DFT results

crystal & space group & functional & remark & result \\
\hline
tetragonal Sr2ZnO2Cl2 & I4/mmm, tetragonal & HISS & - & elastic stiffness constant C13 30.96 GPa; elastic stiffness constant C33 66.65 GPa; elastic stiffness constant C44 30.51 GPa; Poisson's ratio (Voigt–Reuss–Hill average) 0.257; aggregate compressional wave velocity V_P 4.970 km s⁻¹; transverse acoustic velocity v_T in polycrystalline form 2.841 km s⁻¹ \\
ZnAl4P4S & R3m & DFT-PBEsol & - & elastic stiffness constant C13 46.38 GPa; elastic stiffness constant C33 160.5 GPa; elastic stiffness constant C44 38.26 GPa; Poisson's ratio (Voigt–Reuss–Hill average) 0.280; aggregate compressional wave velocity V_P 7.252 km s⁻¹; transverse acoustic velocity v_T in polycrystalline form 4.007 km s⁻¹ \\
rhombohedral Li4CaBi2 & R-3m, rhombohedral & DFT-PBEsol & - & elastic stiffness constant C13 10.51 GPa; elastic stiffness constant C33 58.08 GPa; elastic stiffness constant C44 19.62 GPa; Poisson's ratio (Voigt–Reuss–Hill average) 0.174; aggregate compressional wave velocity V_P 3.514 km s⁻¹; transverse acoustic velocity v_T in polycrystalline form 2.209 km s⁻¹ \\
Rb2SrCdAs2 & P-4m2 & DFT-PBEsol & - & elastic stiffness constant C13 14.23 GPa; elastic stiffness constant C33 37.13 GPa; elastic stiffness constant C44 8.77 GPa; Poisson's ratio (Voigt–Reuss–Hill average) 0.275; aggregate compressional wave velocity V_P 3.057 km s⁻¹; transverse acoustic velocity v_T in polycrystalline form 1.702 km s⁻¹ \\
rhombohedral SrMgInZn & R3m, rhombohedral & DFT-PBEsol & - & elastic stiffness constant C13 23.39 GPa; elastic stiffness constant C33 43.05 GPa; elastic stiffness constant C44 21.16 GPa; direction-averaged Drude plasma frequency 4.248 eV; free-carrier plasma energy in the ab plane 4.580 eV; Drude ħω_p (c-axis component) 3.491 eV \\
tetragonal LiCd2InS4 & I-42m, tetragonal & HISS & - & elastic stiffness constant C13 44.96 GPa; elastic stiffness constant C33 68.56 GPa; elastic stiffness constant C44 29.44 GPa; Poisson's ratio (Voigt–Reuss–Hill average) 0.332; aggregate compressional wave velocity V_P 4.315 km s⁻¹; transverse acoustic velocity v_T in polycrystalline form 2.165 km s⁻¹ \\
Eu10MgCd & I4/mmm & DFT-r2SCAN & - & elastic stiffness constant C13 11.51 GPa; elastic stiffness constant C33 19.88 GPa; elastic stiffness constant C44 16.75 GPa; maximum local spin moment 7.660 μB; Poisson's ratio (Voigt–Reuss–Hill average) 0.210; aggregate compressional wave velocity V_P 2.259 km s⁻¹ \\
HgAl2Se2 & R-3m & DFT-PBEsol & doubtful: it relaxed to a cell whose proportions differ from the given one's by over 8% & elastic stiffness constant C13 5.62 GPa; elastic stiffness constant C33 20.16 GPa; elastic stiffness constant C44 2.44 GPa; Poisson's ratio (Voigt–Reuss–Hill average) 0.295 \\